When B1 NaI(100)/layered antiperovskite Na4OI2(001) is calculated with r²SCAN+rVV10 with HSE06 band edges, the ΔEv (film relative to the substrate) is -0.726 eV and the ΔEc (film relative to the substrate) is 0.0182 eV.
When a film of triclinic HfZrO4(101) [baddeleyite (-101)] on orthorhombic AlInN2(110) [wurtzite (10-10)] is calculated with r²SCAN+rVV10, the separation work is 2.18 J/m2, the shortest interatomic distance across the interface is 1.84 Å and the interface dipole potential is -0.0800 eV.
We ran r²SCAN+rVV10 on a film of hexagonal MgTe(11-20) on rosiaite-type PbSb2O6(10-12) and found that its separation work is 1.43 J/m2, its shortest interatomic distance across the interface is 1.93 Å and its interface dipole potential is 0.397 eV.
We ran r²SCAN+rVV10 on a film of orthorhombic NdRhO3(100) on cubic AlP(110) and found that its separation work is 2.56 J/m2, its shortest interatomic distance across the interface is 1.78 Å and its interface dipole potential is -0.665 eV.
When Pn-3m SiC2N4(111) on Fddd RuAl2(001) is calculated with r²SCAN+rVV10 with HSE06 band edges, the ΔEv (film relative to the substrate) is -3.07 eV and the ΔEc (film relative to the substrate) is 1.90 eV.
We ran r²SCAN+rVV10 on a film of cubic LaAlO3(110) on TiO2(110) [P42/mnm] and found that its separation work is 0.856 J/m2, its shortest interatomic distance across the interface is 1.81 Å and its interface dipole potential is -0.599 eV.
We ran r²SCAN+rVV10 on a film of α-Al(100) on cubic KBr(100) (remark: this method failed a lab check: work of separation) and found that its separation work is 0.227 J/m2.
We ran r²SCAN+rVV10 with HSE06 band edges on the cubic ZrIr3(110)/cubic Li3Sb(110) interface (remark: this method failed a lab check: a barrier's change between two metals on one substrate) and found that its ΦBn is 0.706 eV and its ΦBp is 0.322 eV.
We ran r2SCAN on Ba3La4O9 in R3, #146 and found that its net spin moment is 0.00 Bohr magnetons per atom.
We ran r²SCAN+rVV10 on P-1 HfZrO4(001) [baddeleyite (001)] on R-3c PrAlO3(01-12) and found that its shortest interatomic distance across the interface is 1.89 Å.
When a Ca(OH)2/InSe van der Waals heterostructure is calculated with r²SCAN+rVV10 with HSE06 band edges (remark: this method failed a lab check: barrier for holes), the ΔEv (bottom layer relative to the top layer) is -0.339 eV.
When I4/mcm Fe2B(101) on P-4m2 AlGaAs2(100) [zincblende (110)] is calculated with r²SCAN+rVV10, the shortest interatomic distance across the interface is 2.13 Å and the interface dipole potential is -0.236 eV.